DFT results

Σ73 (830)[001] symmetric tilt grain boundary in fcc Rh
functional: r²SCAN
remark: not checked against measurements
Griffith work of fracture to the crystal's plain, relaxed surfaces: 4.00 J/m^2
perfect-crystal cleavage energy for the planes of the boundary: 5.60 J/m^2

Σ55 (756)[11-2] symmetric tilt grain boundary in fcc Al
functional: r²SCAN
remark: not checked against measurements
Griffith work of fracture to the crystal's plain, relaxed surfaces: 1.46 J/m^2
perfect-crystal cleavage energy for the planes of the boundary: 2.01 J/m^2

rock-salt TiN Σ3 (22-1)/(001)[1-10] asymmetric tilt grain boundary
functional: r²SCAN
remark: not checked against measurements
Griffith work of fracture to the crystal's plain, relaxed surfaces: 2.34 J/m^2
perfect-crystal cleavage energy for the planes of the boundary: 4.64 J/m^2

[1-10] asymmetric tilt Σ3 (55-7)/(-1-13) GB of Ge (diamond structure)
functional: r²SCAN
remark: not checked against measurements; a lower structure may exist; may depend on the cell's size
Griffith work of fracture to the crystal's plain, relaxed surfaces: 2.01 J/m^2

twin boundary on (32-54) in WC-type MoP
functional: r²SCAN
remark: not checked against measurements
Griffith work of fracture to the crystal's plain, relaxed surfaces: 2.67 J/m^2
perfect-crystal cleavage energy for the planes of the boundary: 4.51 J/m^2

twin boundary on (20-23) in WC-type TaN
functional: r²SCAN
remark: not checked against measurements; a lower structure may exist
Griffith work of fracture to the crystal's plain, relaxed surfaces: 4.17 J/m^2

the (112)[1-10] symmetric tilt grain boundary in rutile SnO2
functional: r²SCAN
remark: not checked against measurements
Griffith work of fracture to the crystal's plain, relaxed surfaces: 3.17 J/m^2
perfect-crystal cleavage energy for the planes of the boundary: 4.65 J/m^2

the Σ7 (21-30)[0001] symmetric tilt grain boundary in AlB2-type TiB2
functional: r²SCAN
remark: not checked against measurements
Griffith work of fracture to the crystal's plain, relaxed surfaces: 5.79 J/m^2
perfect-crystal cleavage energy for the planes of the boundary: 8.59 J/m^2

Σ75 (7-51)[11-2] symmetric tilt grain boundary in bcc W
functional: r²SCAN
remark: not checked against measurements
Griffith work of fracture to the crystal's plain, relaxed surfaces: 4.92 J/m^2
perfect-crystal cleavage energy for the planes of the boundary: 7.66 J/m^2

Σ3 (22-1)/(001) [1-10] asymmetric tilt GB in bcc Nb
functional: r²SCAN
remark: not checked against measurements
Griffith work of fracture to the crystal's plain, relaxed surfaces: 4.16 J/m^2
perfect-crystal cleavage energy for the planes of the boundary: 4.90 J/m^2

Σ5 (210)[001] symmetric tilt grain boundary in diamond-cubic C
functional: r²SCAN
remark: not checked against measurements
Griffith work of fracture to the crystal's plain, relaxed surfaces: 9.40 J/m^2
perfect-crystal cleavage energy for the planes of the boundary: 12.28 J/m^2

the Σ9 (114)[1-10] symmetric tilt grain boundary in fcc Ag
functional: r²SCAN
remark: not checked against measurements; a lower structure may exist; may depend on the cell's size
Griffith work of fracture to the crystal's plain, relaxed surfaces: 1.80 J/m^2

Σ65 (740)[001] symmetric tilt grain boundary in diamond-cubic Si
functional: r²SCAN
remark: not checked against measurements
Griffith work of fracture to the crystal's plain, relaxed surfaces: 2.63 J/m^2
perfect-crystal cleavage energy for the planes of the boundary: 3.29 J/m^2

Σ35 (513)[11-2] symmetric tilt grain boundary in rock-salt TaC
functional: r²SCAN
remark: not checked against measurements
Griffith work of fracture to the crystal's plain, relaxed surfaces: 3.89 J/m^2
perfect-crystal cleavage energy for the planes of the boundary: 6.23 J/m^2

[1-100]-tilt (11-24) symmetric grain boundary in hexagonal close-packed zirconium
functional: r²SCAN
remark: not checked against measurements; r2SCAN puts another bulk phase lower; a lower structure may exist; may depend on the cell's size; the boundary is a wide layer
Griffith work of fracture to the crystal's plain, relaxed surfaces: 3.38 J/m^2

Σ5 (210)[001] symmetric tilt grain boundary in rock-salt TiC
functional: r²SCAN
remark: not checked against measurements
Griffith work of fracture to the crystal's plain, relaxed surfaces: 3.35 J/m^2
perfect-crystal cleavage energy for the planes of the boundary: 5.69 J/m^2

the Σ33 (441)[1-10] symmetric tilt grain boundary in rock-salt MgO
functional: r²SCAN
remark: not checked against measurements
Griffith work of fracture to the crystal's plain, relaxed surfaces: 3.87 J/m^2
perfect-crystal cleavage energy for the planes of the boundary: 6.12 J/m^2

the (101)[010] symmetric tilt grain boundary in θ-CuAl2
functional: r²SCAN
remark: not checked against measurements; a lower structure may exist
Griffith work of fracture to the crystal's plain, relaxed surfaces: 2.22 J/m^2

Σ99 [1-10](771) symmetrical tilt boundary of an FCC Au bicrystal
functional: r²SCAN
remark: not checked against measurements; a lower structure may exist; may depend on the cell's size
Griffith work of fracture to the crystal's plain, relaxed surfaces: 1.87 J/m^2

β-Ga2O3 (401)-TB
functional: r²SCAN
remark: not checked against measurements
Griffith work of fracture to the crystal's plain, relaxed surfaces: 2.04 J/m^2
perfect-crystal cleavage energy for the planes of the boundary: 3.04 J/m^2

(31-41) twin boundary in A3 Ti
functional: r²SCAN
remark: not checked against measurements; r2SCAN puts another bulk phase lower; may depend on the cell's size; the boundary is a wide layer
Griffith work of fracture to the crystal's plain, relaxed surfaces: 3.62 J/m^2

the Σ9 (111)/(-1-15)[1-10] asymmetric tilt grain boundary in bcc Ta
functional: r²SCAN
remark: not checked against measurements; may depend on the cell's size
Griffith work of fracture to the crystal's plain, relaxed surfaces: 4.43 J/m^2

Σ9(11 11 -1)/(-1-11)[1-10] asymmetric tilt grain boundary of fcc iridium
functional: r²SCAN
remark: not checked against measurements
Griffith work of fracture to the crystal's plain, relaxed surfaces: 4.16 J/m^2
perfect-crystal cleavage energy for the planes of the boundary: 5.66 J/m^2

Σ5 (001) twist grain boundary in rock-salt HfN
functional: r²SCAN
remark: not checked against measurements
Griffith work of fracture to the crystal's plain, relaxed surfaces: 1.29 J/m^2
perfect-crystal cleavage energy for the planes of the boundary: 3.34 J/m^2

Σ3 (111)[1-10] symmetric tilt grain boundary in rock-salt ZrN
functional: r²SCAN
remark: not checked against measurements
Griffith work of fracture to the crystal's plain, relaxed surfaces: 5.57 J/m^2
perfect-crystal cleavage energy for the planes of the boundary: 5.63 J/m^2

(411) boundary between twin-related β-Sn grains
functional: r²SCAN
remark: not checked against measurements; r2SCAN puts another bulk phase lower
Griffith work of fracture to the crystal's plain, relaxed surfaces: 0.80 J/m^2